## W substituting for Si at the (011) twin boundary in C54 TiSi2, one solute atom per 1.13 nm², with a the shortest axis and c the longest
DFT-PBEsol results
remark: not checked against measurements
energy change on moving the solute from a substitutional site in bulk TiSi2 to the most stable segregation site: -0.31 eV